DFT results

[LAK ΔSCF on r2SCAN geometries] amorphous In-Zn oxide (In:Zn = 1:2), Zn atom (with a share of the trapped electrons; neighbours O at 1.92, 1.98 and 2.10 Å; nearest metal Zn at 2.39 Å; 1.83 Å from the defect) at an O vacancy (charge 0; the missing O was bonded to 1 In and 3 Zn; nearest metals Zn at 1.7 Å, Zn at 1.8 Å, In at 2.2 Å, Zn at 2.7 Å and In at 3.0 Å) (remark: not checked against measurements; a learned potential made the glass; it may ionize in a larger cell; includes a lasting rearrangement of the glass): core-level Zn 2p binding-energy shift (relative to its element's mean in the defect-free film) = -0.24 eV